We ran HSE06 on Sc₂TiPt₃ (#71) and found that its formation energy per atom is -1.31 eV/atom.